We ran PET-OMAD-S (machine-learned potential) on CdHg2Se3 (Cc) and found that its compression modulus is 50 GPa. When copper substituting for palladium (CuPd) in Ba5Pd2Sn (Fmmm) (1 of 8 replaced) is calculated with HSE06, the calculated gap between the highest occupied and lowest unoccupied levels is 0.000 eV. We ran LDA on a neutral vacancy on the magnesium sublattice (VMg) (6-fold site) in Mg3ZnSn2O8 (Imm2) (vs. pure elements, 28 atoms/cell) (remark: doubtful: it includes the strain energy of another functional's geometry) and found that its formation energy E_f is 9.1 eV. We ran Vashishta (force field) on the (0 0 1) indium phosphide surface (P42/mnm) (14.6 Å thick) and found that its γ_surf is 0.5 J/m2. Experimentally, InP (F-43m) has a surface energy of 0.86 J/m² (single crystal, (110) face, indentation bend fracture). We ran optB86b-vdW on PdCu8 (I4/mmm) and found that its D(E) averaged from about 0.4 eV below to about 0.4 eV above EF is 0.293 states/eV per atom. We ran EAM (force field) on AuAg (Pmma) and found that its volume is 17 A^3/atom. We ran r²SCAN0 on fluorine substituting for oxygen (FO) in calcium tungstate (I41/amd) (1 of 24 replaced) (remark: doubtful: differences from other cells or methods may come from unequal k-meshes, smearings or other settings) and found that its largest atomic spin magnetic moment is 0.337 μ_B. We ran HSE06 on CsO4Br (I41/amd) and found that its calculated lowest direct band-gap energy E_dir is 5.835 eV. We ran HSE06 on a neutral vacancy on the indium sublattice (VIn) in Mg2NbIn (P4/mmm) (vs. pure elements, 32 atoms/cell) (remark: doubtful: it includes the strain energy of another functional's geometry) and found that its formation energy E_f is 3.0 eV. When InAlPSb (Cm) is calculated with r²SCAN0, the calculated largest spacing between adjacent energy levels near the Fermi level is 1.517 eV and the calculated gap between the highest occupied and lowest unoccupied levels is 1.517 eV. When fluorite protactinium dioxide is calculated with PBEsol, the D(E) averaged from about 0.4 eV below to about 0.4 eV above EF is 1.020 states/eV per atom. When the (0 1 0) Y2Cu2O5 surface (C2/m) (3.9 Å thick) is calculated with MS-B86bl (remark: doubtful: it includes the strain energy of another functional's geometry), the γ_surf is 1.0 J/m2. We ran r2SCAN on a neutral vacancy on the scandium sublattice (VSc) in ScCu5 (F-43m) (supercell of 48 atoms) and found that its D(E) averaged from about 0.4 eV below to about 0.4 eV above EF is 0.512 states/eV per atom. When the (1 0 0) Cs2ReFBr5 surface (I4mm) (7.5 Å thick) is calculated with SevenNet-l3i5 (machine-learned potential) (remark: not the ground state), the γ_surf is 0.0 J/m2. When zinc substituting for copper (ZnCu) in Sc3Cu (Pnma) (1 of 8 replaced) is calculated with r2SCAN, the unit-cell edge length a is 6.261 Å, the cell parameter along the b axis is 8.822 Å, the lattice parameter c is 6.080 Å, the average bond length at the dopant site (8 nearest neighbors) is 2.885 Å and the lattice volume change on a per-atom basis is 0.430 %. When PbZnSeTe (P3m1) is calculated with r²SCAN+D3(BJ), the formation energy per atom is -0.4 eV per atom.